First-principles data

Q: What does LAK on r2SCAN geometries give for a Zn atom (neighbours O at 1.91, 1.93, 2.07 and 2.08 Å; nearest metal Ga at 2.81 Å; 3.98 Å from the defect) at interstitial H (charge 0; as H on metal; nearest metals Zn at 1.7 Å, In at 2.4 Å, Zn at 2.7 Å, Zn at 3.0 Å and Zn at 3.8 Å) in InGaZnO4 (amorphous, low density, 5.53 g/cm³) (remark: a learned potential made the glass; the structure isn't a minimum in HSE06; this form is never the stable one in HSE06)?
A: The net s spin on the atom (in its PAW sphere) is 0.002 electrons, the net p spin on the atom (in its PAW sphere) is 0.003 electrons and the net d spin on the atom (in its PAW sphere) is 0.007 electrons.